DFT results

monoclinic SnGe3Te4 (Cm), -0.5% biaxial strain in the (001) plane / DFT-r2SCAN / orientationally averaged effective hole mass (harmonic average): 0.172 m0
monoclinic YGaAlN3 (Cm) / MACE-MPA-0 (machine-learned potential) / E_form: -1.16 eV per atom
rhombohedral NaPt4Sb2 (R-3m) / DFT-PBE / volume: 20.4 A^3/atom
NaCaBO3 (C2/c) / SevenNet-l3i5+D3(BJ) (machine-learned potential) (remark: without LO-TO splitting) / ω_max(Γ): 1221 cm⁻¹